First-principles data

Q: What does r²SCAN + T-matrix and Boltzmann transport give for interstitial hydrogen in 3C-SiC in F-43m (q = -1, defect density 1×10²⁰ cm⁻³, without phonon-carrier scattering) (remark: this method missed its lab check on dopants that give free carriers; the defect's scattering is probably a little low; may not be converged in the phonon mesh)?
A: The κph at T = 200 K is 541 W/(m K), the κph at T = 400 K is 241 W/(m K) and the κph at T = 600 K is 159 W/(m K).